Formula & Symmetry & System & Functional & Remark & Substitution energy [eV] \\
\hline
ζ′-Au5Sn & - & Y substituting for Sn, on 1 of 4 sublattice sites & r2SCAN & doubtful & -2.60 \\
A15 Nb3Al & Pm-3n & Pb substituting for Al, on 1 of 8 sublattice sites & optB88-vdW & doubtful: it includes the strain energy of another functional's geometry & 1.21 \\
Cs2SnBr2Cl4 & I4/mmm & I substituting for Br, on 1 of 8 sublattice sites & rVV10 & doubtful: it includes the strain energy of another functional's geometry & 0.52 \\
AgPS & Pnma & Se substituting for S, on 1 of 8 sublattice sites & BEEF-vdW & doubtful: it includes the strain energy of another functional's geometry & 0.33 \\
YSnSe2O & Cmme & Lu substituting for Y, on 1 of 6 sublattice sites & rVV10 & - & 0.36 \\
Ba4Ta2O9 & P63/m & Se substituting for O (4-fold site), 1 in 18 & r2SCAN+rVV10 & - & 2.48 \\
rock-salt YN & - & La substituting for Y, on 1 of 27 sublattice sites & PBEsol & - & 1.43 \\
Ti3VC2 & P63/mmc & W substituting for vanadium, on 1 of 8 sublattice sites & SevenNet-0 (machine-learned potential) & - & -0.53 \\
YScInN3 & C2 & Pb substituting for In (site 1 of 2), on 1 of 6 sublattice sites & OFR2 & doubtful: it includes the strain energy of another functional's geometry & 2.16 \\
NiAgCu2Al6 & P3m1 & Au substituting for Ni, on 1 of 4 sublattice sites & r2SCAN+rVV10 & doubtful: it includes the strain energy of another functional's geometry & 1.08 \\
Pd4Ga3Ge & R3 & Pb substituting for Ga, on 1 of 12 sublattice sites & PET-OMat-S (machine-learned potential) & - & 1.57 \\
CaMg4Pd2 & P42/mnm & Sn substituting for Mg, on 1 of 16 sublattice sites & r2SCAN & - & -0.61 \\
β-MoSi2 & - & Cd substituting for Si, on 1 of 18 sublattice sites & HSE06 & doubtful: it includes the strain energy of another functional's geometry & 2.71 \\
CaZn2P2 & P-3m1 & Te substituting for P, on 1 of 12 sublattice sites & LDA & doubtful: it includes the strain energy of another functional's geometry & 1.04 \\
Sn3Te & P4/mmm & Pb substituting for Sn (next to 4 Sn and 2 Te), on 1 of 24 sublattice sites & AM05 & doubtful: it includes the strain energy of another functional's geometry & 0.11 \\
Ta4Nb4AsP7 & Cm & Mo substituting for Ta (site 2 of 4), on 1 of 8 sublattice sites & WC & doubtful: it includes the strain energy of another functional's geometry & 0.62 \\
NiCuSn4 & P4/mmm & Cd substituting for Sn, on 1 of 16 sublattice sites & r2SCAN & - & -0.32 \\
ScZrN2 & P4/mmm & Mo substituting for Sc, on 1 of 8 sublattice sites & rev-vdW-DF2 & doubtful: it includes the strain energy of another functional's geometry & 3.55 \\
Th3P4-type Zr3N4 & - & Pb substituting for Zr, on 1 of 12 sublattice sites & PBEsol & - & 7.66 \\
Ca4IrO6 & R-3c & In substituting for Ir, on 1 of 4 sublattice sites & optB88-vdW & doubtful: it includes the strain energy of another functional's geometry & -0.75 \\
cinnabar (HgS) & P3221 & Nb substituting for Hg, 1 in 12 & LDA & doubtful: it includes the strain energy of another functional's geometry & -0.16 \\
ScPt9Sn2 & P4/mmm & Ge substituting for Sn, 1 in 4 & HSE06 & doubtful: it includes the strain energy of another functional's geometry & 0.68 \\
TiSn3S4Te4 & C2/m & P substituting for S, on 1 of 12 sublattice sites & PBEsol & - & 1.64 \\
luzonite Cu3AsS4 & - & Au substituting for Cu (site 1 of 2), on 1 of 12 sublattice sites & PBEsol & - & 0.96 \\
CuInSTe & Cc & Sb substituting for Te, on 1 of 8 sublattice sites & SCAN+rVV10 & doubtful: it includes the strain energy of another functional's geometry & 0.95 \\
Nb5S4 & I4/m & Te substituting for S, on 1 of 12 sublattice sites & WC & doubtful: it includes the strain energy of another functional's geometry & 1.71 \\
Ti2CrIr & Fm-3m & Ag substituting for Ir, on 1 of 8 sublattice sites & PBEsol & - & 2.85 \\
Zr4C2SbS & P-6m2 & Hf substituting for Zr (site 1 of 2), on 1 of 16 sublattice sites & AM05 & doubtful: it includes the strain energy of another functional's geometry & 0.05 \\
A15 Nb3Ge & Pm-3n & Mn substituting for Nb, on 1 of 24 sublattice sites & r2SCAN+rVV10 & - & 0.18 \\
2H-TaSe2 & P63/mmc & Ge substituting for Ta, on 1 of 8 sublattice sites & MACE-MPA-0 (machine-learned potential) & doubtful: it includes the strain energy of another functional's geometry & 2.96 \\
2H-Ag & - & substitutional Mo, on 1 of 36 sublattice sites & TM & doubtful: it includes the strain energy of another functional's geometry & 2.94 \\
Pd5Cu2Sb & Fmmm & Bi substituting for Sb, on 1 of 4 sublattice sites & mBEEF & doubtful: it includes the strain energy of another functional's geometry & 1.02 \\